crystal & case & method & remark & result \\
\hline
isolated neutral Rb–Cd diatomic system & lowest electronic state found, the interaction energy over the bare nuclei's repulsion & scalar-relativistic r2SCAN & not checked against measurements & φ(r = 2.2 Å) 0.000308; φ(r = 2.4 Å) 0.000202; φ(r = 2.6 Å) 0.000126; φ(r = 2.8 Å) 7.27e-05; φ(r = 3 Å) 3.6e-05; φ(r = 3.25 Å) 6.93e-06 \\
isolated neutral Zn–Te diatomic system & lowest electronic state found, the interaction energy over the bare nuclei's repulsion & scalar-relativistic r2SCAN & not checked against measurements & φ(r = 2.2 Å) -8.06e-05; φ(r = 2.4 Å) -9.91e-05 \\
isolated neutral Br–Mo diatomic system & lowest electronic state found, the interaction energy over the bare nuclei's repulsion & scalar-relativistic r2SCAN & not checked against measurements & φ(r = 2.2 Å) -0.000304 \\
an isolated pair of neutral Ne and Ti atoms & lowest electronic state found, the interaction energy over the bare nuclei's repulsion & scalar-relativistic r2SCAN & not checked against measurements & φ(r = 0.4 Å) 0.124; φ(r = 0.45 Å) 0.101; φ(r = 0.5 Å) 0.0814; φ(r = 0.6 Å) 0.0533 \\
an isolated pair of neutral Mg and S atoms & lowest electronic state found, the interaction energy over the bare nuclei's repulsion & scalar-relativistic r2SCAN & not checked against measurements & φ(r = 0.125 Å) 0.444; φ(r = 0.15 Å) 0.392; φ(r = 0.2 Å) 0.306; φ(r = 0.25 Å) 0.241; φ(r = 0.3 Å) 0.193; φ(r = 0.35 Å) 0.159 \\
isolated neutral Zr–Sb diatomic system & lowest electronic state found, the interaction energy over the bare nuclei's repulsion & scalar-relativistic r2SCAN & not checked against measurements & φ(r = 0.35 Å) 0.0968; φ(r = 0.4 Å) 0.0759; φ(r = 0.45 Å) 0.0609; φ(r = 0.5 Å) 0.0501; φ(r = 0.6 Å) 0.0348; φ(r = 0.7 Å) 0.0240 \\
isolated neutral Ni–Rb diatomic system & lowest electronic state found, the interaction energy over the bare nuclei's repulsion & scalar-relativistic r2SCAN & not checked against measurements & φ(r = 2 Å) 1.99e-05; φ(r = 2.2 Å) -6.18e-05; φ(r = 2.4 Å) -0.000160 \\
isolated neutral Hf–Os diatomic system & lowest electronic state found, the interaction energy over the bare nuclei's repulsion & scalar-relativistic r2SCAN & not checked against measurements & φ(r = 0.45 Å) 0.0414; φ(r = 0.5 Å) 0.0323; φ(r = 0.6 Å) 0.0196; φ(r = 0.7 Å) 0.0123; φ(r = 0.8 Å) 0.00790; φ(r = 0.9 Å) 0.00512 \\
isolated neutral Cl–Ga diatomic system & lowest electronic state found, the interaction energy over the bare nuclei's repulsion & scalar-relativistic r2SCAN & not checked against measurements & φ(r = 1.8 Å) -0.000745; φ(r = 2 Å) -0.00121 \\
isolated neutral Sb–Cs diatomic system & lowest electronic state found, the interaction energy over the bare nuclei's repulsion & scalar-relativistic r2SCAN & not checked against measurements & φ(r = 1.4 Å) 0.00254; φ(r = 1.5 Å) 0.00192; φ(r = 1.6 Å) 0.00144; φ(r = 1.8 Å) 0.000784; φ(r = 2 Å) 0.000409; φ(r = 2.2 Å) 0.000202 \\
an isolated pair of neutral Ir atoms & lowest electronic state found, the interaction energy over the bare nuclei's repulsion & scalar-relativistic r2SCAN & not checked against measurements; lacks spin-orbit coupling, which matters here & φ(r = 1.8 Å) 9.31e-06; φ(r = 2 Å) -8.03e-05; φ(r = 2.2 Å) -0.000106 \\
an isolated pair of neutral Zn and Cd atoms & lowest electronic state found, the interaction energy over the bare nuclei's repulsion & scalar-relativistic r2SCAN & not checked against measurements & φ(r = 0.8 Å) 0.0156; φ(r = 0.9 Å) 0.0111; φ(r = 1 Å) 0.00795; φ(r = 1.1 Å) 0.00559; φ(r = 1.2 Å) 0.00389; φ(r = 1.3 Å) 0.00271 \\
an isolated pair of neutral Ca and Ga atoms & lowest electronic state found, the interaction energy over the bare nuclei's repulsion & scalar-relativistic r2SCAN & not checked against measurements & φ(r = 1.8 Å) 0.000925; φ(r = 2 Å) 0.000405; φ(r = 2.2 Å) 7.74e-05; φ(r = 2.4 Å) -0.000111; φ(r = 2.6 Å) -0.000197 \\
isolated neutral As–Pb diatomic system & lowest electronic state found, the interaction energy over the bare nuclei's repulsion & scalar-relativistic r2SCAN & not checked against measurements; lacks spin-orbit coupling, which matters here & φ(r = 1.1 Å) 0.00407; φ(r = 1.2 Å) 0.00283; φ(r = 1.3 Å) 0.00196; φ(r = 1.4 Å) 0.00135; φ(r = 1.5 Å) 0.000917; φ(r = 1.6 Å) 0.000600 \\
isolated neutral B–Pb diatomic system & lowest electronic state found, the interaction energy over the bare nuclei's repulsion & scalar-relativistic r2SCAN & not checked against measurements & φ(r = 0.2 Å) 0.221; φ(r = 0.25 Å) 0.172; φ(r = 0.3 Å) 0.136; φ(r = 0.35 Å) 0.108; φ(r = 0.4 Å) 0.0869; φ(r = 0.45 Å) 0.0710 \\
isolated neutral H–Re diatomic system & lowest electronic state found, the interaction energy over the bare nuclei's repulsion & scalar-relativistic r2SCAN & not checked against measurements & φ(r = 0.07 Å) 0.530; φ(r = 0.1 Å) 0.431; φ(r = 0.125 Å) 0.369; φ(r = 0.15 Å) 0.318; φ(r = 0.2 Å) 0.236; φ(r = 0.25 Å) 0.179 \\
isolated neutral Mn–Pd diatomic system & lowest electronic state found, the interaction energy over the bare nuclei's repulsion & scalar-relativistic r2SCAN & not checked against measurements & φ(r = 0.25 Å) 0.176; φ(r = 0.3 Å) 0.136; φ(r = 0.35 Å) 0.106; φ(r = 0.4 Å) 0.0846; φ(r = 0.45 Å) 0.0682; φ(r = 0.5 Å) 0.0557 \\
isolated neutral Xe–Pb diatomic system & lowest electronic state found, the interaction energy over the bare nuclei's repulsion & scalar-relativistic r2SCAN & not checked against measurements; lacks spin-orbit coupling, which matters here & φ(r = 1.2 Å) 0.00320; φ(r = 1.3 Å) 0.00236; φ(r = 1.4 Å) 0.00175; φ(r = 1.5 Å) 0.00132; φ(r = 1.6 Å) 0.000993; φ(r = 1.8 Å) 0.000563 \\
an isolated pair of neutral Kr and I atoms & lowest electronic state found, the interaction energy over the bare nuclei's repulsion & scalar-relativistic r2SCAN & not checked against measurements & φ(r = 2.2 Å) 0.000318; φ(r = 2.4 Å) 0.000169; φ(r = 2.6 Å) 8.43e-05; φ(r = 2.8 Å) 3.83e-05; φ(r = 3 Å) 1.45e-05; φ(r = 3.25 Å) 1.01e-06 \\
isolated neutral P–Sn diatomic system & lowest electronic state found, the interaction energy over the bare nuclei's repulsion & scalar-relativistic r2SCAN & not checked against measurements & φ(r = 0.25 Å) 0.185; φ(r = 0.3 Å) 0.148; φ(r = 0.35 Å) 0.120; φ(r = 0.4 Å) 0.0962; φ(r = 0.45 Å) 0.0781; φ(r = 0.5 Å) 0.0643 \\
isolated neutral Zn–Kr diatomic system & lowest electronic state found, the interaction energy over the bare nuclei's repulsion & scalar-relativistic r2SCAN & not checked against measurements & φ(r = 1.2 Å) 0.00399; φ(r = 1.3 Å) 0.00291; φ(r = 1.4 Å) 0.00214; φ(r = 1.5 Å) 0.00157; φ(r = 1.6 Å) 0.00117; φ(r = 1.8 Å) 0.000665 \\
isolated neutral Ge–Se diatomic system & lowest electronic state found, the interaction energy over the bare nuclei's repulsion & scalar-relativistic r2SCAN & not checked against measurements & φ(r = 0.25 Å) 0.176; φ(r = 0.3 Å) 0.137; φ(r = 0.35 Å) 0.106; φ(r = 0.4 Å) 0.0844; φ(r = 0.45 Å) 0.0681; φ(r = 0.5 Å) 0.0550 \\
isolated neutral He–Ti diatomic system & lowest electronic state found, the interaction energy over the bare nuclei's repulsion & scalar-relativistic r2SCAN & not checked against measurements; r2SCAN's free Ti atom has a configuration that isn't the lowest in CCSD(T) & φ(r = 1 Å) 0.0221; φ(r = 1.1 Å) 0.0157; φ(r = 1.2 Å) 0.0108; φ(r = 1.3 Å) 0.00730; φ(r = 1.4 Å) 0.00487; φ(r = 1.5 Å) 0.00323 \\
an isolated pair of neutral Lu and Pt atoms & lowest electronic state found, the interaction energy over the bare nuclei's repulsion & scalar-relativistic r2SCAN & not checked against measurements & φ(r = 1 Å) 0.00345 \\
isolated neutral Cu–Rh diatomic system & lowest electronic state found, the interaction energy over the bare nuclei's repulsion & scalar-relativistic r2SCAN & not checked against measurements & φ(r = 0.3 Å) 0.132; φ(r = 0.35 Å) 0.103; φ(r = 0.4 Å) 0.0818; φ(r = 0.45 Å) 0.0660; φ(r = 0.5 Å) 0.0537; φ(r = 0.6 Å) 0.0336 \\
an isolated pair of neutral Ag and Hf atoms & lowest electronic state found, the interaction energy over the bare nuclei's repulsion & scalar-relativistic r2SCAN & not checked against measurements & φ(r = 0.9 Å) 0.00719; φ(r = 1 Å) 0.00486 \\
isolated neutral O–Cu diatomic system & lowest electronic state found, the interaction energy over the bare nuclei's repulsion & scalar-relativistic r2SCAN & not checked against measurements & φ(r = 1.5 Å) -0.00121 \\
an isolated pair of neutral C and Mg atoms & lowest electronic state found, the interaction energy over the bare nuclei's repulsion & scalar-relativistic r2SCAN & not checked against measurements & φ(r = 1.3 Å) 0.00919; φ(r = 1.4 Å) 0.00558; φ(r = 1.5 Å) 0.00253; φ(r = 1.6 Å) 0.000253; φ(r = 1.8 Å) -0.00255; φ(r = 2 Å) -0.00378 \\
isolated neutral Ne–Si diatomic system & lowest electronic state found, the interaction energy over the bare nuclei's repulsion & scalar-relativistic r2SCAN & not checked against measurements & φ(r = 0.8 Å) 0.0342; φ(r = 0.9 Å) 0.0225; φ(r = 1 Å) 0.0149; φ(r = 1.1 Å) 0.0101; φ(r = 1.2 Å) 0.00689; φ(r = 1.3 Å) 0.00482 \\
an isolated pair of neutral S and Hf atoms & lowest electronic state found, the interaction energy over the bare nuclei's repulsion & scalar-relativistic r2SCAN & not checked against measurements; lacks spin-orbit coupling, which matters here & φ(r = 0.9 Å) 0.0106; φ(r = 1 Å) 0.00739; φ(r = 1.1 Å) 0.00513; φ(r = 1.2 Å) 0.00358; φ(r = 1.3 Å) 0.00246; φ(r = 1.4 Å) 0.00156 \\
an isolated pair of neutral K and Y atoms & lowest electronic state found, the interaction energy over the bare nuclei's repulsion & scalar-relativistic r2SCAN & not checked against measurements & φ(r = 1.2 Å) 0.00736; φ(r = 1.3 Å) 0.00559; φ(r = 1.4 Å) 0.00426; φ(r = 1.5 Å) 0.00325; φ(r = 1.6 Å) 0.00247; φ(r = 1.8 Å) 0.00141 \\
isolated neutral Mg–Lu diatomic system & lowest electronic state found, the interaction energy over the bare nuclei's repulsion & scalar-relativistic r2SCAN & not checked against measurements & φ(r = 1.2 Å) 0.00470; φ(r = 1.3 Å) 0.00349; φ(r = 1.4 Å) 0.00261; φ(r = 1.5 Å) 0.00197; φ(r = 1.6 Å) 0.00151; φ(r = 1.8 Å) 0.000920 \\